When Na4PbF6 (Cmcm) is calculated with r²SCAN, the mean Bader basin volume (Na) is 7.9 Å³, the mean Bader basin volume (Pb) is 20.0 Å³ and the mean Bader basin volume (F) is 16.1 Å³. We ran r²SCAN on LiCa2NpN4 (I4/mmm) and found that its mean Bader basin volume (Li) is 3.7 Å³, its mean Bader basin volume (Ca) is 11.8 Å³, its mean Bader basin volume (Np) is 14.7 Å³ and its mean Bader basin volume (N) is 16.5 Å³. We ran r²SCAN+rVV10 on C18H13N3O3 (P-1, triclinic) and found that its mean Bader basin volume (C) is 10.2 Å³, its mean Bader basin volume (H) is 6.0 Å³, its mean Bader basin volume (O) is 16.7 Å³ and its mean Bader basin volume (N) is 12.0 Å³. We ran r²SCAN+rVV10 on KPb2SbCl8 (P2/m, monoclinic) and found that its mean Bader basin volume (K) is 20.8 Å³, its mean Bader basin volume (Pb) is 24.9 Å³, its mean Bader basin volume (Sb) is 18.6 Å³ and its mean Bader basin volume (Cl) is 34.4 Å³. We ran r²SCAN+U on SrFe3(CO3)4 (R3, rhombohedral) and found that its mean Bader basin volume (Sr) is 16.1 Å³, its mean Bader basin volume (Fe) is 9.8 Å³, its mean Bader basin volume (C) is 3.0 Å³ and its mean Bader basin volume (O) is 13.4 Å³. We ran r²SCAN+rVV10 on C10H12As2Cl4O2S2 (P21/c, monoclinic) and found that its mean Bader basin volume (C) is 9.1 Å³, its mean Bader basin volume (H) is 6.2 Å³, its mean Bader basin volume (As) is 19.1 Å³, its mean Bader basin volume (O) is 12.2 Å³, its mean Bader basin volume (S) is 28.3 Å³ and its mean Bader basin volume (Cl) is 31.3 Å³. When titanium gallium nitride (Ti6GaN) (R-3, rhombohedral) is calculated with r²SCAN, the mean Bader basin volume (Ti) is 14.4 Å³, the mean Bader basin volume (Ga) is 23.1 Å³ and the mean Bader basin volume (N) is 11.8 Å³. We ran r²SCAN on intermetallic Y4Mg3Rh (P4/mmm, tetragonal) and found that its mean Bader basin volume (Y) is 21.2 Å³, its mean Bader basin volume (Mg) is 28.6 Å³ and its mean Bader basin volume (Rh) is 33.6 Å³.